## O solute at the Σ3 (111)[1-10] STGB in fcc Cu, one solute atom per 0.66 nm²
r²SCAN results
remark: this method missed its lab check
solute binding energy at the most stable site relative to an interstitial site in bulk Cu, negative if bound: -0.09 eV